Simulation summary

* Ni2Si (103) (I4/mmm, #139), nonmagnetic calculation: GGA-PBE work function 5.01 eV [expt.: Ni2Si (Pnma): work function = 4.94 eV]
* Mo5N6 (10-10) (P63/mcm, #193): r²SCAN work function 4.08 eV
* Th3Ni4 (010) (Immm, #71), nonmagnetic calculation: GGA-PBE work function 2.94 eV
* Hf2SnSb3 (001) (P-4m2, #115): r2SCAN+rVV10 work function 4.97 eV